PET-OMat-S (machine-learned potential) run on GeSiN2O in Cc, at 4 GPa finished: volume = 12.6 Å³/atom